Computed values

Q: What does DFT (r2SCAN) give for Hf substituting for Al complexed with Zn substituting for Al in α-Al₂O₃ (most favourable atomic arrangement for each defect charge) (remark: the supercell may bias an open shell's anisotropy; not checked against measurements)?
A: The rate of change of the formation energy with equibiaxial tensile strain in (001), charge +1, Fermi level at the top of the valence band is -321 meV/%, the minimum ∂E_form/∂ε over orientations, uniaxial tension along [100] with lateral relaxation, charge state +1, Fermi level at E_v is -138 meV/% and the max ∂E_form/∂ε for [100] uniaxial stress, tension positive, maximum taken over orientations, charge state q = +1, ε_F = VBM is -94 meV/%.

Q: What does DD-r2SCAN give for C substituting for Si complexed with Ti substituting for Si in β-N₄Si₃ (most favourable atomic arrangement for each defect charge) (remark: the supercell may bias an open shell's anisotropy; not checked against measurements)?
A: The rate of change of the formation energy with equibiaxial tensile strain in (001), charge +1, Fermi level at the top of the valence band is -156 meV/%, the minimum ∂E_form/∂ε over orientations, uniaxial tension along [100] with lateral relaxation, charge state +1, Fermi level at E_v is -152 meV/% and the max ∂E_form/∂ε for [100] uniaxial stress, tension positive, maximum taken over orientations, charge state q = +1, ε_F = VBM is 89 meV/%.

Task: estimate the DD-r2SCAN result for Ge substituting for Si complexed with interstitial F in alpha-quartz O₂Si (most favourable atomic arrangement for each defect charge) (remark: the supercell may bias an open shell's anisotropy; not checked against measurements).
Answer: rate of change of formation energy with (001) in-plane biaxial tensile strain at charge 0 -35 meV/%, strain sensitivity of the defect formation energy under [100] uniaxial tensile stress, signed minimum over orientations (q = 0) -16 meV/% and highest slope of formation energy vs. tensile strain among defect orientations, uniaxial stress along [100], charge 0 -12 meV/%

Q: What does DFT (r2SCAN) give for Ca substituting for Ga complexed with Zn substituting for Ga in beta-Ga₂O₃ (C2/m) (most favourable atomic arrangement for each defect charge) (remark: the supercell may bias an open shell's anisotropy; not checked against measurements)?
A: The rate of change of the formation energy with equibiaxial tensile strain in (001), charge -1, Fermi level at the top of the valence band is -304 meV/% and the linear coefficient of E_f(ε) for uniaxial stress in the [100] direction, ε > 0 in tension, charge state -1, ε_F at the VBM is -77 meV/%.

Task: estimate the DFT (r2SCAN) result for Ca substituting for Zr complexed with Nb substituting for Zr in monoclinic O₂Zr (most favourable atomic arrangement for each defect charge) (remark: the supercell may bias an open shell's anisotropy; not checked against measurements).
Answer: rate of change of the formation energy with equibiaxial tensile strain in (001), charge -2, Fermi level at the top of the valence band -161 meV/% and linear coefficient of E_f(ε) for uniaxial stress in the [100] direction, ε > 0 in tension, charge state -2, ε_F at the VBM -111 meV/%

Task: estimate the DD-r2SCAN result for F substituting for O complexed with Zr substituting for Y in cubic O₃Y₂ (most favourable atomic arrangement for each defect charge) (remark: the supercell may bias an open shell's anisotropy; not checked against measurements).
Answer: biaxial strain coefficient of the defect formation energy ((001) plane, tensile positive), lowest value over all orientations, charge state +1, Fermi energy at the valence-band edge 8 meV/%, maximum dE_f/dε over defect orientations for biaxial tensile strain in the (001) plane, q = +1, E_F at the VBM 37 meV/%, minimum ∂E_form/∂ε over orientations, uniaxial tension along [110] with lateral relaxation, charge state +1, Fermi level at E_v -13 meV/% and max ∂E_form/∂ε for [110] uniaxial stress, tension positive, maximum taken over orientations, charge state q = +1, ε_F = VBM 43 meV/%

Task: estimate the hybrid DFT (HSE06) result for Ag on In's site in bixbyite In2O3 (Ia-3) (in its lowest form at each charge) (remark: the supercell may bias an open shell's anisotropy; not checked against measurements).
Answer: biaxial strain coefficient of the defect formation energy ((001) plane, tensile positive), lowest value over all orientations, charge state +1, Fermi energy at the valence-band edge -6 meV/%, maximum dE_f/dε over defect orientations for biaxial tensile strain in the (001) plane, q = +1, E_F at the VBM 42 meV/%, minimum ∂E_form/∂ε over orientations, uniaxial tension along [110] with lateral relaxation, charge state +1, Fermi level at E_v -16 meV/% and max ∂E_form/∂ε for [110] uniaxial stress, tension positive, maximum taken over orientations, charge state q = +1, ε_F = VBM 44 meV/%

Task: estimate the hybrid DFT (HSE06) result for Ca substituting for Hf complexed with N substituting for O in monoclinic HfO₂ (P2₁/c) (most favourable atomic arrangement for each defect charge) (remark: the supercell may bias an open shell's anisotropy; not checked against measurements).
Answer: rate of change of the formation energy with equibiaxial tensile strain in (001), charge +1, Fermi level at the top of the valence band -174 meV/% and linear coefficient of E_f(ε) for uniaxial stress in the [100] direction, ε > 0 in tension, charge state +1, ε_F at the VBM -76 meV/%